Computed values

Fe2PdAl2B2 (iron palladium aluminum boride) in Cmmm, no. 65 was studied in r2SCAN-L, where its calculated band-gap energy equals 0.0 eV.
ZrCoNi in Cmcm (on the lattice of TaCoNi) was studied in r2SCAN meta-GGA, where its bulk modulus equals 262 GPa.
Within PET-MAD-S 1.6 (machine-learned potential), InAl3As2P2 in P3m1 is found to have a heat of formation of -0.6 eV atom⁻¹.
Within rev-vdW-DF2, SbCl5 in P63/mmc, no. 194 (at 1 GPa) is found to have a directional harmonic mean hole mass ⟨1/mh*⟩⁻¹ of 3.310 m_0.